[r2SCAN meta-GGA] Cu3InS3 (R-3): V/N = 17.4 Å3/atom
[HSE06 hybrid DFT] half-Heusler BiLiMg: V/N = 25.8 Å3/atom
[r2SCAN+rVV10] BiLuS2Te (R3m, No. 160): V/N = 27.1 Å3/atom
[r2SCAN meta-GGA] H6La2Ni (P3m1, No. 156): V/N = 12.6 Å3/atom